{"compound": "orthorhombic BrIIn₂", "space_group": "Pmma", "method": "r2SCAN, averaged at 300 K", "avg. m_h* [m_0]": 0.30}
{"compound": "tetragonal Ca₂ISb", "space_group": "I4₁/amd", "method": "r2SCAN, averaged at 300 K", "avg. m_h* [m_0]": 0.98}
{"compound": "monoclinic gallium aluminum tin oxide (GaAlSnO₅)", "space_group": "C2/m", "method": "a calculation of effective masses (r2SCAN on HSE06's structure, without spin-orbit coupling)", "avg. m_h* [m_0]": 7.31, "DOS effective mass of electrons m_de [m_0]": 0.37, "effective electron mass m_n* in the direction of lowest mass [m_0]": 0.33, "largest principal value of the conduction-band effective mass tensor [m_0]": 0.47, "splitting between the lowest and next conduction bands at the conduction band minimum [eV]": 1.92, "hole DOS mass [m_0]": 8.99}
{"compound": "orthorhombic bismuth rhodium sulfide (BiRhS)", "space_group": "Pca2₁", "method": "r2SCAN+D4, averaged at 300 K", "avg. m_h* [m_0]": 0.515}
{"compound": "monoclinic bismuth niobium oxide (BiNbO₄)", "space_group": "C2/c", "method": "r2SCAN, averaged at 300 K", "avg. m_h* [m_0]": 0.89}
{"compound": "gamma-N₄Sn₃", "method": "r2SCAN, averaged at 300 K", "avg. m_h* [m_0]": 2.33}
{"compound": "SrBi2O6", "space_group": "P-31m", "method": "a calculation of effective masses (r2SCAN on HSE06's structure, without spin-orbit coupling)", "avg. m_h* [m_0]": 5.38, "DOS effective mass of electrons m_de [m_0]": 0.43, "effective electron mass m_n* in the direction of lowest mass [m_0]": 0.39, "largest principal value of the conduction-band effective mass tensor [m_0]": 0.56, "splitting between the lowest and next conduction bands at the conduction band minimum [eV]": 2.42, "hole DOS mass [m_0]": 8.53}
{"compound": "trigonal CaO₆PbTe", "space_group": "P312", "method": "a calculation of effective masses (r2SCAN on HSE06's structure, without spin-orbit coupling)", "avg. m_h* [m_0]": 6.34, "DOS effective mass of electrons m_de [m_0]": 0.43, "effective electron mass m_n* in the direction of lowest mass [m_0]": 0.39, "largest principal value of the conduction-band effective mass tensor [m_0]": 0.59, "splitting between the lowest and next conduction bands at the conduction band minimum [eV]": 2.99, "hole DOS mass [m_0]": 8.88}
{"compound": "monoclinic silver gold chloride (AgAuCl₄)", "space_group": "C2/c", "method": "r2SCAN, averaged at 300 K", "avg. m_h* [m_0]": 1.77}
{"compound": "defect chalcopyrite Ga₂MnSe₄", "method": "r2SCAN+rVV10, averaged at 300 K", "avg. m_h* [m_0]": 1.68}
{"compound": "rhombohedral BaMg₄Sb₂Te₂", "space_group": "R3̄m", "method": "r2SCAN, averaged at 300 K", "avg. m_h* [m_0]": 0.96}
{"compound": "orthorhombic B₂C₄Ca", "space_group": "Amm2", "method": "a calculation of effective masses (r2SCAN on HSE06's structure, without spin-orbit coupling)", "avg. m_h* [m_0]": 0.31, "DOS effective mass of electrons m_de [m_0]": 0.13, "effective electron mass m_n* in the direction of lowest mass [m_0]": 0.06, "largest principal value of the conduction-band effective mass tensor [m_0]": 0.36, "splitting between the lowest and next conduction bands at the conduction band minimum [eV]": 1.75, "hole DOS mass [m_0]": 0.59}
{"compound": "rock salt BaTe", "space_group": "Fm3̄m", "method": "r2SCAN, averaged at 300 K", "avg. m_h* [m_0]": 0.66}
{"compound": "AlPS4", "space_group": "P222", "method": "r2SCAN, averaged at 300 K", "avg. m_h* [m_0]": 1.92}
{"compound": "GeO2", "space_group": "I-42d", "method": "r2SCAN, averaged at 300 K", "avg. m_h* [m_0]": 5.334}
{"compound": "orthorhombic barium indium telluride (BaIn₂Te₄)", "space_group": "Cccm", "method": "r2SCAN+rVV10, averaged at 300 K", "avg. m_h* [m_0]": 0.84}
{"compound": "Be2P2S6", "space_group": "C2/m", "method": "r2SCAN+rVV10, averaged at 300 K", "avg. m_h* [m_0]": 0.61}
{"compound": "rhombohedral barium calcium oxide (BaCaO₂)", "space_group": "R3̄m", "method": "r2SCAN, averaged at 300 K", "avg. m_h* [m_0]": 2.22}
{"compound": "monoclinic tungsten molybdenum sulfide (WMo₂S₆)", "space_group": "Cm", "method": "r2SCAN+D4, averaged at 300 K", "avg. m_h* [m_0]": 0.81}
{"compound": "triclinic magnesium manganese bromide (MgMnBr₅)", "space_group": "P1", "method": "r2SCAN+rVV10, averaged at 300 K", "avg. m_h* [m_0]": 3.60}
{"compound": "monoclinic FeGeSe₂", "space_group": "Pc", "method": "r2SCAN, averaged at 300 K", "avg. m_h* [m_0]": 0.24}
{"compound": "tetragonal cesium silver palladium iodide (Cs₂AgPdI₅)", "space_group": "P4/mmm", "method": "r2SCAN+rVV10, averaged at 300 K", "avg. m_h* [m_0]": 0.35}
{"compound": "LuInS2", "space_group": "R-3m", "method": "r2SCAN, averaged at 300 K", "avg. m_h* [m_0]": 0.33}
{"compound": "orthorhombic magnesium tin oxide (Mg₂SnO₄)", "space_group": "Pbam", "method": "r2SCAN, averaged at 300 K", "avg. m_h* [m_0]": 1.89}
{"compound": "orthorhombic strontium zinc oxide (SrZn₂O₃)", "space_group": "Cmc2₁", "method": "a calculation of effective masses (r2SCAN on HSE06's structure, without spin-orbit coupling)", "avg. m_h* [m_0]": 2.18, "DOS effective mass of electrons m_de [m_0]": 0.32, "effective electron mass m_n* in the direction of lowest mass [m_0]": 0.32, "largest principal value of the conduction-band effective mass tensor [m_0]": 0.33, "splitting between the lowest and next conduction bands at the conduction band minimum [eV]": 2.76, "hole DOS mass [m_0]": 2.78}
{"compound": "rhombohedral AgBiSe2", "space_group": "R-3m", "method": "r2SCAN, averaged at 300 K", "avg. m_h* [m_0]": 0.288}
{"compound": "orthorhombic cesium copper chloride (CsCu₂Cl₃)", "space_group": "Cmcm", "method": "r2SCAN+rVV10, averaged at 300 K", "avg. m_h* [m_0]": 5.92}
{"compound": "HgIn2Se4", "space_group": "C2/m", "method": "a calculation of effective masses (r2SCAN on HSE06+D3's structure, without spin-orbit coupling)", "avg. m_h* [m_0]": 0.59, "DOS effective mass of electrons m_de [m_0]": 0.10, "effective electron mass m_n* in the direction of lowest mass [m_0]": 0.09, "largest principal value of the conduction-band effective mass tensor [m_0]": 0.12, "splitting between the lowest and next conduction bands at the conduction band minimum [eV]": 0.78, "hole DOS mass [m_0]": 1.75}
{"compound": "rhombohedral lithium lead oxide (Li₈PbO₆)", "space_group": "R3̄", "method": "r2SCAN, averaged at 300 K", "avg. m_h* [m_0]": 2.50}
{"compound": "rhombohedral B₂SSe", "space_group": "R3m", "method": "r2SCAN+rVV10, averaged at 300 K", "avg. m_h* [m_0]": 0.58}
{"compound": "trigonal GeInO₆Sb", "space_group": "P312", "method": "r2SCAN, averaged at 300 K", "avg. m_h* [m_0]": 4.10}
{"compound": "rhombohedral lead tin sulfide (PbSnS₂)", "space_group": "R3m", "method": "r2SCAN+rVV10, averaged at 300 K", "avg. m_h* [m_0]": 0.13}